bcc SF6 [Im-3m] (at 2 GPa) was studied in HSE06+D3, where its calculated bandgap energy equals 9.4 eV.

monoclinic AgZnAlS3 [Cm] was studied in vdW-DF3-opt1, where its calculated bandgap energy equals 1.3 eV.

Within rev-vdW-DF2, orthorhombic SiC [Cmmm] (+1.6% biaxial strain in the (001) plane, other dimensions held) is found to have a calculated bandgap energy of 0.0 eV. When unstrained SiC (3C) is measured, the band gap is 2.3 eV (indirect; same value listed for 0 K and room temperature).

Within DFT (LDA), orthorhombic LaZn2AlGe [Imm2] is found to have a calculated bandgap energy of 0.0 eV.